## Hf4N5Ti (space group I4/m, No. 87)
r²SCAN results
cohesive energy with SOC: 7.15 eV/atom

## Ca2S5Sb2 (space group P21/c, No. 14), Sn on the Sb site, site 4e at 0.12 0.74 0.57
r²SCAN+rVV10 with HSE06 band edges results
number of unpaired electrons in the +1 charge state: 0.00
number of unpaired electrons in the 0 charge state: 1
number of unpaired electrons in the -1 charge state: 0.00